{"compound": "MoSSe", "space_group": "P-6m2, hexagonal", "system": "+2% biaxial strain in the (0001) plane", "method": "MACE-MPA-0+D3(BJ) (machine-learned potential)", "V/N [Å3/atom]": 19.5}
{"compound": "GeSnO4", "space_group": "F-43m", "method": "r2SCAN", "V/N [Å3/atom]": 24.7}
{"compound": "magnesium bromide (MgBr2)", "space_group": "P63/mmc, hexagonal", "method": "PET-OMat-S (machine-learned potential)", "V/N [Å3/atom]": 32.3}
{"compound": "InCuO", "space_group": "Aem2, orthorhombic", "system": "-1.5% uniaxial strain along [100]", "method": "PBEsol", "V/N [Å3/atom]": 16.5}